DFT results

crystal  space group  case  method  result
cubic IrPb2  Fm-3m  -  vdW-DF2  elastic constant C44 9.76 GPa; Poisson's ratio (Hill average) 0.390; longitudinal speed of sound in a polycrystal 2.665 km/s; transverse speed of sound in a polycrystal 1.134 km/s; elastic Debye temperature 125.3 K
In2GaScN4  Amm2  -  HSE  theoretical band gap 1.81 eV
trigonal CsAlSe2O8  P-3m1  at 8 GPa  r²SCAN  mean electron effective mass 0.52 m_e
tetragonal SnPtS4  P-4m2  -  r2SCANh  theoretical band gap 2.23 eV